Computed values

compound, symmetry, case, method, vacuum work function [eV]
cubic V₂MoCr(110) surface, Fm3̄m, thickness t = 6.3 Å, r²SCAN+rVV10, 4.92